First-principles data

According to r²SCAN+rVV10, AlMeCl2 adsorbed on bare monoclinic HfO2(-111) (adsorbed as the whole molecule, 0.76 per square nanometre) has a shortest Cl(adsorbate)-Hf(surface) bond length of 2.72 Å, a shortest Al(adsorbate)-O(surface) bond length of 1.75 Å, a largest change in Al-Cl bond length on adsorption of 0.157 Å, a largest change in Al-C bond length on adsorption of 0.008 Å and a largest change in C-H bond length on adsorption of 0.004 Å.